Formula, Case, Functional, Surface distortion energy [eV], Deformation energy of the adsorbate [eV], E_int between the deformed adsorbate and surface [eV], Nonlocal correlation contribution to the adsorption energy (dispersion) [eV], Zero-point energy change upon adsorption (ΔZPE) [eV], Highest harmonic wavenumber of the adsorbate [1/cm]
CH3 on clean Cu(111), "coverage 1.14 per nm², intact", r²SCAN+rVV10, 0.04, 0.49, -2.21, -0.18, 0.11, 2991